Simulation summary

With DFT-PBEsol, we obtain for rutile WO2 (space group P42/mnm) (+1.2% biaxial strain in the (001) plane) (remark: doubtful) a density of states N(E) averaged over approximately EF ± 0.2 eV of 0.238 states/eV per atom.
Calculations on Bi₂GeS₂Te₂ (space group R3m) with DFT (LDA) yield a density of states N(E) averaged over approximately EF ± 0.2 eV of 0.134 states/eV per atom.
Calculations on Al₂CuRh (space group P4/mmm) with DFT-PBE yield a density of states N(E) averaged over approximately EF ± 0.2 eV of 0.306 states/eV per atom, a ⟨vF⟩ of 7.179 10⁵ m/s, a VRH shear modulus G of 65.25 GPa, a Young's modulus (Voigt–Reuss–Hill average) of 171.2 GPa, a C11 of 207.3 GPa and a C12 of 120.9 GPa.
Calculations on PdNiSi2 (space group Pmn21) with DFT (LDA) (remark: doubtful) yield a density of states N(E) averaged over approximately EF ± 0.2 eV of 0.240 states/eV per atom.
With DFT (LDA), we obtain for CsF₆KMo (space group F-43m) (+0.8% uniaxial strain along [111]) a density of states N(E) averaged over approximately EF ± 0.2 eV of 0.814 states/eV per atom, a spin polarisation near the Fermi level of 100 %, a largest on-site spin moment of 1.601 Bohr magnetons, an elastic strain energy of -0.002 meV/atom and a tension-positive uniaxial stress of 0.151 GPa.
Calculations on O₄TiV (space group Imm2) with revTPSS yield a density of states N(E) averaged over approximately EF ± 0.2 eV of 0.344 states/eV per atom, a spin polarisation near the Fermi level of 97.98 % and a largest on-site spin moment of 0.979 Bohr magnetons.
With DFT-PBE, we obtain for Co₂Mn (space group P-3m1) (+2% uniaxial strain along [1-100]) a density of states N(E) averaged over approximately EF ± 0.2 eV of 1.596 states/eV per atom and a ⟨vF⟩ of 2.777 10⁵ m/s.
Calculations on IMnNiP (space group P3m1) with DFT (r2SCAN) (remark: doubtful) yield a density of states N(E) averaged over approximately EF ± 0.2 eV of 0.454 states/eV per atom, a ⟨vF⟩ of 2.847 10⁵ m/s, a spin polarisation near the Fermi level of 86.68 % and a largest on-site spin moment of 3.809 Bohr magnetons.
With DFT (LDA), we obtain for LaSr₄ (space group R-3m) a density of states N(E) averaged over approximately EF ± 0.2 eV of 1.621 states/eV per atom.
Calculations on VW₃ (space group Cmmm) (+1.6% biaxial strain in the (010) plane) with DFT-PBEsol yield a density of states N(E) averaged over approximately EF ± 0.2 eV of 0.481 states/eV per atom, a ⟨vF⟩ of 6.050 10⁵ m/s, an elastic strain energy of 10.30 meV/atom and an avg. in-plane stress (+ = tension) of 6.762 GPa.
With GFN1-xTB (tight binding), we obtain for Ge₉Pb (space group Imm2) a density of states N(E) averaged over approximately EF ± 0.2 eV of 0.046 states/eV per atom.
In the lab, Ru (P63/mmc) shows a shear modulus of 176 GPa. In the lab, Ru (hcp, P63/mmc) shows a Young's modulus of 431.49 GPa. Calculations on fcc Ru with r²SCAN+rVV10 yield a density of states N(E) averaged over approximately EF ± 0.2 eV of 1.029 states/eV per atom, a ⟨vF⟩ of 7.118 10⁵ m/s, a VRH shear modulus G of 196.2 GPa, a Young's modulus (Voigt–Reuss–Hill average) of 493.9 GPa, a C11 of 511.3 GPa and a C12 of 256.1 GPa.
Calculations on rutile O₂Ru (+2.4% biaxial strain in the (001) plane, other dimensions held) with DFT (r2SCAN) yield a density of states N(E) averaged over approximately EF ± 0.2 eV of 0.548 states/eV per atom.
With DFT-PBEsol, we obtain for H₂La (space group Fm-3m) (on the lattice of LuH2) a density of states N(E) averaged over approximately EF ± 0.2 eV of 0.221 states/eV per atom, a ⟨vF⟩ of 7.209 10⁵ m/s, a C11 of 150.0 GPa, a C12 of 193.6 GPa and a C44 of -3.28 GPa.
Calculations on rock-salt NTi (+1.5% uniaxial strain along [111], other dimensions held) with rev-vdW-DF2 yield a density of states N(E) averaged over approximately EF ± 0.2 eV of 0.430 states/eV per atom, a ⟨vF⟩ of 6.905 10⁵ m/s, an elastic strain energy of 3.314 meV/atom and a tension-positive uniaxial stress of 7.386 GPa.
Calculations on CoFe₂Pt (space group R3m) with DFT-PBE yield a density of states N(E) averaged over approximately EF ± 0.2 eV of 0.901 states/eV per atom, a ⟨vF⟩ of 3.029 10⁵ m/s, a spin polarisation near the Fermi level of -60.60 % and a largest on-site spin moment of 2.814 Bohr magnetons.